Q: What does r2SCAN give for NbTi2VSi4 [Pmmm] (remark: doubtful: it includes the strain energy of another functional's geometry)?
A: The formation energy is -0.43 eV atom⁻¹.

Task: estimate the RPBE result for Mo3FeN4 [P2/m] (remark: doubtful: it includes the strain energy of another functional's geometry).
Answer: formation energy -0.32 eV atom⁻¹

Q: What does PBE+U give for NaCoAs3O9 [Cc]?
A: The formation energy is -1.67 eV atom⁻¹.

Task: estimate the PBEsol result for NbPtNi [Imm2].
Answer: formation energy -0.52 eV atom⁻¹

Task: estimate the rSCAN result for HfWCSi [R3m] (remark: doubtful: it includes the strain energy of another functional's geometry).
Answer: formation energy -0.34 eV atom⁻¹

Task: estimate the PET-OMat-S (machine-learned potential) result for Ti2MnSn [Fm-3m].
Answer: formation energy -0.14 eV atom⁻¹

Task: estimate the PBE result for La2YLuO6 [P3m1].
Answer: formation energy -3.44 eV atom⁻¹

Task: estimate the PBEsol result for Pb3SnS4 [P4/mmm].
Answer: formation energy -0.52 eV atom⁻¹

Task: estimate the PBEsol+D3(BJ) result for BaPbPI [Pmm2].
Answer: formation energy -0.64 eV atom⁻¹

Task: estimate the PBE result for ScAlO3 [R32] (ordered R32 structure with 88% unlike-atom pairs) (remark: doubtful: it includes the strain energy of another functional's geometry).
Answer: formation energy -3.18 eV atom⁻¹

Task: estimate the MS2 result for ScIn2AlO6 [R3] (remark: doubtful: it includes the strain energy of another functional's geometry).
Answer: formation energy -2.57 eV atom⁻¹

Q: What does PBE give for NaCoO2 [R3m]?
A: The formation energy is -1.27 eV atom⁻¹.

Q: What does MACE-MPA-0 (machine-learned potential) give for CsRbAgBiCl6 [F-43m]?
A: The formation energy is -1.45 eV atom⁻¹.

Q: What does PBE give for ZrHfO4 [P4/mmm]?
A: The formation energy is -3.45 eV atom⁻¹.

Q: What does MACE-MPA-0+D3(BJ) (machine-learned potential) give for TiSn4S10 [P-3m1]?
A: The formation energy is -0.70 eV atom⁻¹.

Q: What does PBE give for CaPbHf2O6 [P4/mmm]?
A: The formation energy is -2.92 eV atom⁻¹.